formula  space group  theory  ΔH<sub>f</sub> [eV atom⁻¹]
Dy<sub>3</sub>AlS<sub>6</sub>  Cmc2<sub>1</sub>  DFT-r2SCAN  -2.1